Cd₃S₂Te (space group P3m1), -3% (0001) biaxial strain
functional: LDA
strain energy: 15.18 meV atom⁻¹
mean biaxial stress (tension positive): -2.942 GPa

Zr₄Co₇Ge₆ (zirconium cobalt germanide) (space group Im3̄m), +0.8% (001) biaxial strain
functional: PET-OMat-S (machine-learned potential)
strain energy: 1.663 meV atom⁻¹
mean biaxial stress (tension positive): 2.308 GPa

Zn₂SeTe (space group P3m1), under biaxial strain of -1.5% in the (112̄0) plane, other dimensions fixed
functional: PET-MAD-S 1.6 (machine-learned potential)
strain energy: 4.698 meV atom⁻¹
mean biaxial stress (tension positive): -2.033 GPa

Ti₄In₂CN (space group P3̄m1), -1.5% [112̄0] uniaxial strain
functional: MACE-MPA-0 (machine-learned potential)
strain energy: 2.341 meV atom⁻¹
longitudinal stress in uniaxial tension (+) or compression (−): -3.383 GPa